Simulation summary

Task: estimate the LAK on r²SCAN geometries result for an In atom (bonded to 5 O; 3.88 Å from the defect) at interstitial H (charge +1; as a hydroxyl; nearest metals In at 2.6 Å, In at 2.8 Å, In at 2.9 Å, In at 3.0 Å and Ga at 3.1 Å) in amorphous mixed oxide of indium, gallium and zinc in the atomic proportions 2:2:1 (remark: such values missed their lab check, which had only other elements; a learned potential made the glass).
Answer: quadrupole coupling C_Q of ¹¹⁵In -203 MHz

Task: estimate the HSE06 on r²SCAN geometries result for an In atom (bonded to 5 O; 3.43 Å from the defect) at an O vacancy (charge +2; the missing O was bonded to 4 Zn; nearest metals Zn at 1.9 Å, Zn at 2.0 Å, Zn at 2.1 Å, Zn at 2.5 Å and Zn at 2.9 Å) in In-Zn-O in the amorphous phase (In:Zn at. ratio 1:5) (remark: such values missed their lab check, which had only other elements; a learned potential made the glass).
Answer: quadrupole coupling C_Q of ¹¹⁵In 204 MHz

Q: What does HSE06 on r²SCAN geometries give for an In atom (with a share of the trapped electrons; neighbours O at 2.22, 2.31, 2.36 and 2.43 Å; nearest metal Zn at 2.96 Å; 2.47 Å from the defect) at interstitial H (charge -1; as a hydroxyl; nearest metals Zn at 2.4 Å, In at 2.5 Å, In at 2.5 Å, In at 2.6 Å and Ga at 2.9 Å) in amorphous InGaZnO4 of low density (5.53 g/cm³) (remark: such values missed their lab check, which had only other elements; a learned potential made the glass; it may ionize in a larger cell; metals trap two of the electrons, and in HSE06 such forms are almost never as stable as charge +1)?
A: The quadrupole coupling C_Q of ¹¹⁵In is 181 MHz and the field-gradient asymmetry η is 0.73.

Q: What does LAK on r²SCAN geometries give for an In atom (neighbours O at 2.07, 2.10, 2.10, 2.14 and 2.43 Å; nearest metal Ga at 3.38 Å; 2.8 Å from the defect) at interstitial H (charge +1; as a hydroxyl; nearest metals In at 2.5 Å, In at 2.8 Å, In at 2.9 Å, In at 3.1 Å and In at 3.1 Å) in amorphous mixed oxide of indium, gallium and zinc in the atomic proportions 3:1:1 (remark: such values missed their lab check, which had only other elements; a learned potential made the glass)?
A: The quadrupole coupling C_Q of ¹¹⁵In is 174 MHz and the field-gradient asymmetry η is 0.72.

Q: What does r2SCAN meta-GGA give for an In atom (bonded to 6 O; 2.61 Å from the defect) at interstitial H (charge +1; as a hydroxyl; nearest metals In at 2.6 Å, In at 2.6 Å, In at 2.7 Å, In at 3.1 Å and In at 3.3 Å) in amorphous mixed oxide of indium, gallium and zinc in the atomic proportions 3:1:2 (remark: such values missed their lab check, which had only other elements; a learned potential made the glass)?
A: The quadrupole coupling C_Q of ¹¹⁵In is 182 MHz and the field-gradient asymmetry η is 0.59.

Q: What does r2SCAN meta-GGA give for an In atom (bonded to 5 O at 2.08 to 2.19 Å) in amorphous In-Zn oxide (In:Zn = 5:1) (defect-free, quenched sample 2) (remark: such values missed their lab check, which had only other elements; a learned potential made the glass; the sign means little, as η is near 1)?
A: The quadrupole coupling C_Q of ¹¹⁵In is 241 MHz and the field-gradient asymmetry η is 0.90.

Q: What does LAK on r²SCAN geometries give for an In atom (bonded to 6 O; 3.04 Å from the defect) at interstitial H (charge +1; as a hydroxyl; nearest metals In at 2.5 Å, In at 2.7 Å, In at 2.7 Å, In at 2.9 Å and In at 3.0 Å) in In-Ga-O in the amorphous phase (In:Ga at. ratio 3:1) (remark: such values missed their lab check, which had only other elements; a learned potential made the glass; includes a lasting rearrangement of the glass)?
A: The quadrupole coupling C_Q of ¹¹⁵In is -91 MHz.

Q: What does HSE06 on r²SCAN geometries give for an In atom (bonded to 5 O; 3.70 Å from the defect) at interstitial H (charge +1; as a hydroxyl; nearest metals Ga at 2.4 Å, In at 2.6 Å, In at 2.6 Å, In at 2.9 Å and Ga at 3.2 Å) in amorphous mixed oxide of indium, gallium and zinc in the atomic proportions 4:1:1 (remark: such values missed their lab check, which had only other elements; a learned potential made the glass)?
A: The quadrupole coupling C_Q of ¹¹⁵In is 282 MHz.